Q: What does G0W0@HSE06 with spin-orbit coupling give for Al2SiTe [I-42d] (start: HSE06)?
A: The G₀W₀ margin of the topological class is 1.90 eV and the signed inversion gap at the G0W0 level (negative when bands are inverted) is 1.90 eV.